Calculated properties

## SnGe3 (P3m1), -2.4% uniaxial strain along [0001]
PET-OMAD-S (machine-learned potential) results
energy relative to the unstrained cell: 4.343 meV/atom
uniaxial stress, positive in tension: -2.271 GPa

## Si2GeSn (R3m)
hybrid DFT (HSE06) results
calculated band gap: 0.56 eV

## monoclinic CoPtPd<sub>2</sub>Si<sub>4</sub> (Pm)
BLYP results
volume: 15.3 Å³/atom

## monoclinic Pb<sub>2</sub>SbTaS<sub>6</sub> (C2/m)
SevenNet-l3i5 (machine-learned potential) results
energy of formation: -0.52 eV/atom

## trigonal MgZnSSe (P3m1)
DFT (r2SCAN) results
volume: 22.7 Å³/atom

## tetragonal ScLuAl<sub>2</sub>O<sub>6</sub> (I-42m)
DFT (r2SCAN) results
lowest optical phonon at the zone centre (negative if imaginary): -253.1 cm⁻¹

## orthorhombic BN (Fmm2), under uniaxial strain of -3% in the [001] direction
rev-vdW-DF2 results
longest distance from N to its first shell of neighbours: 1.441 Å
mean transverse strain: 0.038 %

## Cd4S3Se (P-43m), +2% uniaxial strain along [110], other dimensions held
Stillinger-Weber (force field) results
energy relative to the unstrained cell: 3.508 meV/atom
uniaxial stress, positive in tension: 2.174 GPa

## tetragonal ThSi<sub>2</sub> (I4/mmm)
PET-OMat-S (machine-learned potential) results
energy relative to the I41/amd structure: 347.4 meV/atom

## trigonal ordered PbS<sub>0.5</sub>Se<sub>0.5</sub> (P3m1)
DFT (PBEsol) results
remark: doubtful
mean electronic relative permittivity: 10.83
long-wavelength refractive index (mean over directions): 3.291

## wurtzite InN (P63mc), +1% biaxial strain in the (11-20) plane, other dimensions held
DFT (PBEsol) results
energy relative to the unstrained cell: 2.664 meV/atom
mean in-plane stress, positive in tension: 2.929 GPa

## MgSnBr<sub>6</sub>, ultrathin sheet
DFT (r2SCAN) results
calculated smallest direct gap: 2.502 eV